According to HSE, Cl interstitial in amorphous Ga-Zn-O (Ga:Zn = 5:1) (remark: a learned potential made the glass; not checked against measurements; a lower hop is often missed; one hop doesn't show how mobile it is) has a spread (standard deviation) across sites of the lowest one-hop diffusion barrier of Cl, charge -1 of 0.51 eV.

According to HSE06 at r2SCAN's lattice, Sc replacing Ga next to B replacing Ga in wurtzite gallium nitride (defect charge 0, Cs point symmetry) has an average B–N bond length over 3 bonds to the defect B of 1.635 Å.

According to LAK with a full core hole on r2SCAN geometries, an O atom (of a hydroxyl; neighbours In at 2.19 Å (which has 6 O), In at 2.23 Å (6 O), In at 2.40 Å (5 O); H at 0.980 Å; 0.98 Å from the defect) at interstitial H (charge +1; as a hydroxyl; nearest metals In at 2.6 Å, In at 2.6 Å, In at 2.9 Å, In at 3.2 Å and Ga at 3.4 Å) in amorphous In-Ga oxide (In:Ga = 2:1) (remark: such values missed their lab check; a learned potential made the glass) has an O K-edge XAS onset shift vs. the same atom in the defect-free structure of 1.84 eV and a shift in the center of gravity of the O K-edge absorption relative to the same atom without the defect of 0.44 eV.

According to HISS, Pt replacing Sn in rutile tin dioxide (total spin moment of 1 μB in the +1 charge state and 0 μB in the 0 charge state) has a ΔQ in the one-dimensional configuration coordinate diagram (+1/0) of 1.23 amu^½ Å and a max. atomic displacement, +1/0 of 0.09 Å.

According to r²SCAN, sigma-9 (114)[1-10] symmetric tilt grain boundary in bcc Mo containing Li (0.84 nm² per solute atom) (remark: only its sign was checked against measurements) has a Rice-Wang ΔW_sep per solute, most favorable free-surface site on either side of the fracture (< 0 embrittling) of -1.54 eV and a solute-induced change in work of separation, with the solute at its most stable site on either fracture surface of -0.29 J/m².

At the HISS level, a near-interface H_i at the GaAs(110)/HfO2 interface (5.4 Å into the amorphous HfO2 from interface 1, the upper (110) face of GaAs against HfO2, bonded to 1 O at charge +1, bonded to 2 Hf at charge -1, Fermi level at the VBM of GaAs, against H2 molecules) (remark: one site in one model; the H stays a proton, with its electrons on the stack's own atoms; not checked against measurements) shows an E_f (q = 0) of 2.10 eV.

According to r²SCAN, Fe at an interstitial site in zirconium disilicide (ZrSi2) in Cmcm, orthorhombic (remark: not checked against measurements) has a Fe defect formation energy (reference: elemental bulk Fe) of -0.67 eV.

According to GGA-PBEsol, bulk diffusion of F in fcc Cu (remark: the same calculation in r2SCAN missed its lab check) has a relative stability of substitutional F (energy above the lowest-energy F state there) of 0.00 eV, a relative stability of the F_Cu–V_Cu pair (energy above the most stable F state there) of 0.59 eV and an interstitial F energy relative to the most stable F site there of 1.00 eV.

At the harmonic transition-state theory on rev-vdW-DF2 level, the reaction CCCH2CH2C(O)O* → CCCH2CH2CO* + O* on Ir(100) (remark: this method missed its lab check on barriers) shows a log10 of the forward rate constant in s⁻¹ at 200 °C of 9.6, a log10 of the forward rate constant in s⁻¹ at 300 °C of 10.0, a log10 of the forward rate constant in s⁻¹ at 400 °C of 10.4 and a log10 k_b (s⁻¹ per site, unit coverages) at 300 °C of 7.7.

At the HSE level, a Si dangling bond (backed by two Si and one Ge, a centre of the Pb family) with added F near the interface of SiO2 on fully strained Si0.5Ge0.5(001) (a_∥ = a_Si) (0.9 angstroms inside the Si0.5Ge0.5 from interface 1) (remark: one site in one model; the site was built around H, so may be tight; a lower structure may be missing; not checked against measurements) shows an E_bind of F (isolated-atom reference, positive = stable against loss of the atom), same charge 0 with and without the atom of 5.61 eV, an energy cost of removing the bound F as a free atom with the Fermi energy at the valence band edge E_v of Si0.5Ge0.5 of 5.61 eV, a F binding energy E_b (free-atom reference, positive if bound, E_F at Si0.5Ge0.5 midgap) of 5.55 eV and a binding energy with respect to free atomic fluorine for a Fermi level at the Si0.5Ge0.5 conduction-band edge (positive means favourable) of 5.18 eV.

According to PBE0-D3(BJ) on r2SCAN+rVV10 geometries, amorphous In2O3 (over 5 cells of 105 atoms) (remark: a learned potential made the glass) has a calculated median zone-centre band gap, inclusive of band-tail states of 2.84 eV.

According to B3LYP-D4/C-PCM, the second transition state in the aqueous cleavage of the Si-H bond of SiH(SiH3)F-H (a cluster model of silicon) by F⁻ (3 further explicit waters, etchant at 1 mol/L, associative path; at this point: Si-H breaks and H transfer) has a length of the Si–H bond to the leaving group of 2.090 Å and an imaginary frequency magnitude of 479 cm⁻¹.

According to r2SCAN+rVV10, a parallel GaSe homobilayer undergoing a sliding-induced stacking transition from AbbA BccB to AbbA CaaC (ε_biaxial = +2%, registry given bottom first, anions in caps) (remark: not checked against measurements) has a shear domain wall energy (Frenkel-Kontorova model) of 0.705 eV/nm, a Frenkel-Kontorova tensile soliton energy of 1.108 eV/nm and a Frenkel–Kontorova width of a tensile-type domain wall of 6.74 nm.

According to PBE0-D4//rev-vdW-DF2, solid Os(C5Me5)H5 (molecular P21212 phase with a 4-formula-unit primitive cell) (remark: the same calculation in rev-vdW-DF2 missed its lab check on differences between like compounds) has a sublimation energy at 0 K without ZPE of 86.3 kJ/mol, a heat of sublimation at 298 K of 80.7 kJ/mol and a D4 London dispersion contribution to the sublimation energy (no vibrations) of 86.2 kJ/mol.

At the rev-vdW-DF2 level, AlHF2(ads) on NiAl(100) with Al termination shows a nearest-neighbor distance from adsorbate Al to surface Al of 2.81 Å, a shortest F–Al bond length between adsorbate and surface of 1.83 Å, an Al–F bond length in the adsorbate of 1.88 Å and an Al–H bond length in the adsorbate of 1.58 Å.

At the optB88-vdW//rev-vdW-DF2 level, Rh(C2H4) on the (100) surface of rhodium (remark: the same calculation in rev-vdW-DF2 missed its lab check) shows a formation energy relative to Rh(s), CH4(g) and H2(g) of 1.58 eV.

At the rev-vdW-DF2 level, an ordered monolayer of the carboxylic acid C7H5F9O2 (R-COOH → RCOO* + H*, R = 1H,1H,2H,2H-perfluorohexyl, H* on a surface anion) on bare rutile TiO2(110) (remark: this kind of calculation missed its lab check; sensitive to the slab's thickness; at one density or more, protons moved, so the layer isn't quite the equation's product) shows a grafting density giving the lowest per-molecule energy (of 2.09, 2.61 and 3.49) of 2.09 molecules/nm².

At the r2SCAN+rVV10 level, ZnEt2 adsorbed on bare rutile GeO2(110) (coverage 0.93 × 10¹⁴ cm⁻², molecular state) (remark: not checked against measurements; depends on the slab's thickness; at best metastable, as a reacted form is lower in r2SCAN+rVV10) shows a ΔE_ads (negative means binding) of -1.20 eV.

At the LAK ΔSCF on r2SCAN geometries level, an O atom (bonded to 1 Al at 1.78 Å, 1 Hf at 2.10 Å and 1 Zr at 2.22 Å; bonded to the added Al; 3.7 Å into the orthorhombic Hf0.5Zr0.5O2 from the electrode's outer plane that the polarization points away from) at Al on Zr's site (3.1 Å into the orthorhombic Hf0.5Zr0.5O2 from the electrode's outer plane that the polarization points away from) in a stack of orthorhombic Hf0.5Zr0.5O2 thin film between (111)-oriented TiN electrodes, with 5.6 additional oxygen atoms per square nanometer (remark: atoms' shifts narrowly missed their lab check; one small model of the interface; the oxide has a head-to-head domain wall; the oxide's binding energies are probably too high) shows an O 1s BE (vs. E_F, calibrated to one measured line) of 531.46 eV.

According to ωB97M-V/SMD//B3LYP-D4 with no outer waters, [Pb(CH2N5)2(H2O)3] in aqueous solution (roughly square pyramidal, singlet, ligand bound by 2 ring N; ligand, in any protonation state: 5-aminotetrazolate) has a lowest Wiberg bond order from Pb to the ligand's ring N of 0.35, a highest Wiberg bond order from Pb to the ligand's ring N of 0.41, a lowest Pb–O(H2O) WBI of 0.13 and a largest Pb–water Wiberg bond order of 0.21.

According to r2SCAN ΔSCF on HSE06 geometries, a C atom (bonded to 2 H at 1.09 Å and 2 Si at 1.94 to 1.96 Å; bonded to the added H; 1.3 Å into the amorphous SiO2 from the interface at the Si face (0001) of 4H-SiC) at interstitial H (charge +1; 1.5 Å into the amorphous SiO2 from the interface at the Si face (0001) of 4H-SiC) in a stack of nitrided SiO2 on the (0001) and (000-1) faces of 4H-SiC (remark: atoms' shifts narrowly missed their lab check; one small model of the interface; includes a wider rearrangement of the stack; atoms move off their sites) has a defect-induced shift in the C 1s binding energy of the same atom of 0.54 eV.

According to r²SCAN, Co diffusing by the vacancy mechanism in nickel disilicide (NiSi2) in Fm-3m, cubic (Ni-site substitutional–vacancy pair, vacancy also on the Ni site) has a net atomic charge of Co from Bader analysis, lowest-energy state of -1.01 e, a m_Co, lowest-energy state of 0 μB, a relaxation volume in the lowest-energy state of -9.3 Å^3 and a minimum Co-Si distance in the ground state of 2.31 Å.

At the r²SCAN level, an O atom (bonded to 3 Zn; to 4 Zn without the defect; 3.89 Å from the defect) at interstitial H (charge +1; as a hydroxyl; nearest metals Zn at 2.2 Å, Zn at 2.3 Å, Zn at 2.4 Å, Zn at 2.5 Å and Zn at 2.6 Å) in amorphous In-Zn-O with In:Zn = 1:5 (remark: such values missed their lab check; a learned potential made the glass) shows a ¹⁷O NMR quadrupolar coupling parameter C_Q of 3.25 MHz and a quadrupolar asymmetry of 0.70.

According to r2SCAN+rVV10//rev-vdW-DF2, the reaction 3 MoH2Cp2(g) + 2 Si2Cl6(g) + 12 H2(g) → Mo3Si(s) + 3 SiCl4(g) + 15 C2H4(g) (remark: this method missed its lab check, putting depositions too far uphill) has a reaction energy without zero-point or thermal corrections of -1.96 eV, a Gibbs free energy of reaction at 200 °C and 1 bar partial pressure of each gas of -3.09 eV, a Gibbs free energy of reaction at 300 °C and 1 bar partial pressure of each gas of -3.71 eV and a Gibbs free energy of reaction at 400 °C and 1 bar partial pressure of each gas of -4.27 eV.

According to HSE06 band edges on the r2SCAN+rVV10 line-up, a shorted parallel-plate capacitor made of (0001)-oriented WZ Al0.67Sc0.33N and (111)-oriented, titanium-terminated TiN electrodes (8 cation planes thick, zigzag ordering of the rarer cation, rock-salt TiN electrode strained to the film, abrupt single-domain, Pt substituted for all metal of the first electrode plane at the top interface, P oriented toward the top interface) (remark: this method missed its lab check; the electrode is strained by up to 5.6%; an electrode reconstructed) has an electron barrier height for polarization directed away from the interface of 1.03 eV, an n-type Schottky barrier with polarisation pointing towards the interface of 2.67 eV, a hole SBH at the interface on the tail side of the polarization vector of 3.26 eV and a φ_Bp at the interface where P points from the film into the electrode of 1.61 eV.

At the DD-PBE0 + transition-state theory with r2SCAN prefactors level, H interstitial in amorphous In-Zn-O (In:Zn = 1:3) (sample #7, 153 atoms) (remark: a learned potential made the glass; the activation energy is too high, to judge by measurements) shows a defect diffusivity at 100 °C in charge state +1, as log10(D in cm²/s) of -17.5 and a defect diffusivity at 200 °C in charge state +1, as log10(D in cm²/s) of -14.0.

At the HSE level, a Si vacancy with added H near the interface of SiO2 on Si(001) (model 2) (2.7 Å into the Si from interface 1) (remark: one site in one model; includes a wider rearrangement of the stack; not checked against measurements) shows an E_bind of H (isolated-atom reference, positive = stable against loss of the atom), same charge +1 with and without the atom of 2.79 eV, an E_bind of H (isolated-atom reference, positive = stable against loss of the atom), same charge 0 with and without the atom of 2.89 eV, an E_bind of H (isolated-atom reference, positive = stable against loss of the atom), same charge -1 with and without the atom of 2.96 eV, an E_b vs. free H atom (E_F = E_V of Si, positive if bound) of 2.81 eV, a H binding energy with respect to the isolated atom, Fermi energy at the centre of the Si band gap (positive if binding is favourable) of 2.89 eV and a binding energy relative to an isolated H atom with the Fermi level at the Si conduction band minimum (positive = bound) of 2.96 eV.

At the RPBE on r2SCAN geometries level, Na on Nb's site in Nb2N in P-31m (remark: not checked against measurements) shows a heat of solution of sodium (references: bulk Na and bulk Nb) of 2.61 eV.

According to G0W0@ωB97X-D3(BJ)//ωB97X-D3(BJ), gaseous c-C4F6 (name: hexafluorocyclobutene) has a binding energy of occupied level 7, counted from the highest, with levels of like energy grouped of 16.8 eV, a binding energy of occupied level 8, counted from the highest, with levels of like energy grouped of 17.4 eV, a binding energy of occupied level 9, counted from the highest, with levels of like energy grouped of 17.8 eV, a binding energy of occupied level 10, counted from the highest, with levels of like energy grouped of 18.4 eV, a binding energy of occupied level 11, counted from the highest, with levels of like energy grouped of 19.4 eV and a binding energy of occupied level 12, counted from the highest, with levels of like energy grouped of 19.5 eV.

According to DD-RSH-CAM, Cr replacing Dy in dysprosium oxide (Dy2O3) in Ia-3, cubic (at the 8a Wyckoff position with 6 O nearest neighbours, average distance 2.28 Å) has a nearest-neighbor Cr-O distance (charge state 0) of 2.07 Å, an off-center displacement of Cr (charge state 0) of 0.00 Å, a nearest-neighbor Cr-O distance (charge state -1) of 2.16 Å and an off-center displacement of Cr (charge state -1) of 0.01 Å.

According to r²SCAN, the recoil ejection of HfCl from the surface of hydroxylated monoclinic HfO2(001), with 7.6 bridging OH per nm², then modified (OH replaced by Cl: 0.9 per nm²) (HfCl with its shared ligands kicked outward normal to the surface, its Hf bonded to 5 surface O atoms and its Cl atoms making 1 bonds to surface Hf, Hf 1.80 Å under the uppermost atom, 1.06 nm², 0 K) has an average QTAIM charge of the O atoms directly bonded to it before the impulse of -1.31 e.

According to r2SCAN-D4//ωB97X-D3(BJ), the reactant complex of the gas-phase oxidative addition Rh(C2H4)(acac) + N2H4 → Rh(C2H4)(acac)(NH2)2 (singlet; acac: acetylacetonate) (remark: not checked against measurements) has an enthalpy at 298 K with respect to the infinitely separated reactants of -169.4 kJ/mol.